Calculated properties

1. low-cristobalite SiO2 (101) facet terminated by single silanols at 4.9/nm², S atom (in C8H21HfN2S; bonded to H and Hf; accepting an H bond from O) of the adsorbed product of the step O-Hf(NEt2)3* + H2S → O-Hf(NEt2)2(SH)* + HNEt2 (earlier: Hf(NEt2)4 binds at O-H and loses NEt2 as HNEt2), coverage 0.61 per nm²: r2SCAN ΔSCF on r2SCAN+rVV10 geometries (remark: not checked against measurements; the product may have lower forms) S 2p3/2 BE shift from S with 2 bonded H neighbors in H2S vapor -2.76 eV, ΔBE_initial(S 2p3/2) vs. S bonded to 2 H in H2S(g) -0.78 eV, screening term in ΔE_B(S 2p3/2) relative to S bound to 2 H in H2S(g) -1.98 eV